1. Y2S3 (P-3m1): r²SCAN (remark: without LO-TO splitting) ω_max(Γ) 308 1/cm
2. ordered Mg0.5Cd0.25Zn0.25Te (P-4m2), (110) biaxial strain, ε = +3%: HSE calculated band gap Eg 2.18 eV
3. SrBe2P2 (I4/mmm): GGA-PBEsol (remark: doubtful) average electronic part of the relative permittivity 11.96, polarization-averaged long-wavelength refractive index 3.459
4. NiSe2 (P-3m1): PBEsol+DMFT maximum long-time d-shell magnetic moment in the paramagnetic phase 0.070 Bohr magnetons, largest instantaneous d-shell magnetic moment 0.995 Bohr magnetons, mass enhancement m*/m 1.108
5. YLuZr (P3m1): HSE volume per atom 28.7 Å³/atom
6. ordered In0.8Al0.2P0.8Sb0.2 (R3m), with the lattice vectors of In4AlAs4Sb: r²SCAN average nearest-neighbor distance ⟨dNN⟩ 2.590 Å, average nearest-neighbor distance at the 4-coordinate P site 2.627 Å
7. Ti2CAs (R-3m): r²SCAN volume per atom 13.4 Å³/atom
8. Ti2Ru3Al (P4/mmm), (001) biaxial strain, ε = +1.2%: r²SCAN lattice parameter along the a axis 3.084 Å, lattice parameter c 8.999 Å, density 8.264 g/cc, average nearest-neighbor distance ⟨dNN⟩ 2.636 Å, min. Al–1NN distance 2.639 Å, maximum distance from Al to its first-shell neighbors 2.639 Å
9. In3Al2GaP6 (C2/m): MS-B86bl DOS within ~0.4 eV of EF 0.435 states/eV per atom, ΔH_mix relative to InAlP2 (R-3m) and InGaP2 (R-3m) -0.374 meV atom⁻¹
10. Ga3AlN3Sb (R3m): r²SCAN volume per atom 15.2 Å³/atom
11. MgPd2O3 (Immm): r²SCAN enthalpy of formation -1.02 eV per atom
12. Ca4PCl5 (C2/m), under uniaxial strain of +2% in the [100] direction: r²SCAN (remark: without LO-TO splitting) ω_max(Γ) 297 1/cm